* C1 Ca2 N2 O3 Si1 (P-62m, No. 189), (20-21) surface plane: DFT (r2SCAN) (remark: may be polar) surface energy 0.96 J/m^2
* Al2 O12 Si3 Sr3 (Ia-3d, No. 230), (110) surface plane: DFT (r2SCAN) surface energy 1.35 J/m^2
* O1 Se1 Ti1 (I4/m, No. 87), (130) surface plane: r2SCAN+rVV10 surface energy 0.50 J/m^2
* TaWPS (Pmm2), (001) surface: DFT (r2SCAN) surface energy 0.86 J/m^2
* Cu1 Fe1 Ni1 Pt1 (Pmmm, No. 47), (100) surface plane: DFT (r2SCAN) surface energy 2.15 J/m^2
* Cd2 Cs4 Ge1 Si1 Te8 (P-42m, No. 111), (100) surface plane: r2SCAN+rVV10 surface energy 0.29 J/m^2
* Lu1 Sc1 Te2 (P-3m1, No. 164), (10-11) surface plane: r2SCAN+rVV10 surface energy 0.97 J/m^2
* Hf12 Li3 Mg1 N16 (Immm, No. 71), (130) surface plane: DFT (r2SCAN) surface energy 1.80 J/m^2